Computed values

When ZnPbMg$_{2}$Se$_{4}$ (space group I-42m, #121) is calculated with HSE, the density is 4.661 g/cm³, the mean distance to the nearest neighbour is 2.568 Å, the lattice constant a is 6.222 Å, the lattice constant c is 11.73 Å and the mean distance from the Pb site to its 4 nearest neighbours is 2.940 Å.
When VTiTa$_{3}$N$_{5}$ (space group P3m1, #156) is calculated with r²SCAN, the density is 11.64 g/cm³, the mean distance to the nearest neighbour is 2.165 Å, the lattice constant a is 2.898 Å, the lattice constant c is 13.97 Å and the mean distance from the Ti site to its 6 nearest neighbours is 2.169 Å.
We ran HSE on Mg2CdZn2Se5 (space group R3m) and found that its density is 4.459 g/cm³, its mean distance to the nearest neighbour is 2.526 Å, its lattice constant a is 4.162 Å, its lattice constant c is 51.13 Å and its mean distance from the Se site to its 4 nearest neighbours is 2.553 Å.
When CuLa$_{2}$Si (space group Fm-3m, #225) is calculated with r²SCAN, the density is 6.115 g/cm³, the mean distance to the nearest neighbour is 3.194 Å, the lattice constant a is 7.376 Å and the mean distance from the Cu site to its 8 nearest neighbours is 3.194 Å.
We ran r²SCAN on Hg3Zn2Al (space group Cmmm) and found that its density is 10.61 g/cm³, its mean distance to the nearest neighbour is 2.768 Å, its lattice constant a is 5.560 Å, its lattice constant c is 2.768 Å and its mean distance from the Hg site to its 8 nearest neighbours is 2.930 Å.
When HfSe$_{2}$Br$_{2}$ (space group P-1, #2) is calculated with r²SCAN+D3(BJ), the density is 5.965 g/cm³, the mean distance to the nearest neighbour is 2.550 Å, the lattice constant a is 6.749 Å, the lattice constant b is 7.042 Å, the lattice constant c is 7.329 Å and the mean distance from Br to its 2 nearest neighbours is 2.755 Å.
When YFAt$_{2}$ (space group Cm, #8) is calculated with r²SCAN+D3(BJ), the density is 7.355 g/cm³, the mean distance to the nearest neighbour is 2.830 Å and the mean distance from Y to its 3 nearest neighbours is 2.383 Å.
We ran HSE on B$_{2}$AsP (space group Cm, #8) and found that its density is 4.222 g/cm³, its mean distance to the nearest neighbour is 1.983 Å, its lattice constant a is 12.22 Å, its lattice constant b is 3.269 Å, its lattice constant c is 5.665 Å and its β of the conventional cell is 117.6 °.
When WNb (space group Fd-3m, #227) (-1% uniaxial strain along [001]) is calculated with r²SCAN, the density is 13.77 g/cm³, the mean distance to the nearest neighbour is 2.788 Å, the shortest distance from W to its first shell of neighbours is 2.788 Å, the longest distance from W to its first shell of neighbours is 2.788 Å and the mean transverse strain is 0.312 %.
We ran r²SCAN+D3(BJ) on Ca$_{2}$GeI$_{6}$ (space group R-3m, #166) and found that its density is 4.332 g/cm³, its mean distance to the nearest neighbour is 3.088 Å, its lattice constant a is 4.389 Å, its lattice constant c is 63.02 Å and its mean distance from the Ca site to its 6 nearest neighbours is 3.113 Å.
When CdZnSr$_{4}$P$_{2}$As$_{2}$ (space group Pm, #6) is calculated with HSE, the density is 4.220 g/cm³, the mean distance to the nearest neighbour is 2.658 Å, the lattice constant a is 7.724 Å, the lattice constant b is 4.265 Å, the lattice constant c is 9.216 Å and the β of the conventional cell is 106.5 °.
When GaCo$_{2}$Ge (space group Fm-3m, #225) (+1.5% biaxial strain in the (001) plane) is calculated with r²SCAN, the density is 9.029 g/cm³, the mean distance to the nearest neighbour is 2.496 Å, the shortest distance from Co to its first shell of neighbours is 2.496 Å, the longest distance from Co to its first shell of neighbours is 2.496 Å and the strain normal to the (001) plane is -1.460 %.